Crystal, Space group, Functional, "Resistivity times mean free path, ρλ (in the basal plane) [10⁻¹⁶ Ω m²]", "Resistivity times mean free path, ρλ (along c) [10⁻¹⁶ Ω m²]", Poisson's ratio (Hill average), Longitudinal speed of sound in a polycrystal [km/s], Transverse speed of sound in a polycrystal [km/s], Elastic Debye temperature [K]
NiAgCu2, P4/mmm, PBEsol, 9.342, 8.339, 0.351, 4.926, 2.357, 341.0